Computed values

tetragonal Au5In [P4/mmm] / DFT (PBEsol) / mean atomic volume 17.9 Å3/atom
Pd6Si [P4/mmm], at 6 GPa / OFR2 / N(E) within ~0.2 eV of E_F 0.564 states/eV per atom